FePdNi(010) surface [Imm2] (8.8 Å slab) was studied in LDA, where its work function φ equals 4.95 eV.

Within LDA, the (001) surface plane of iron arsenic sulfide (FeAsS) [P2₁/c] (10.5 Å slab) (remark: doubtful) is found to have a work function φ of 5.05 eV.

Ta₂AsP(010) surface [Imm2] (6.8 Å slab) was studied in LDA, where its work function φ equals 4.97 eV.

Within PBE, GeC₅Si₂(010) surface [Cm] (7.5 Å slab) is found to have a work function φ of 4.98 eV.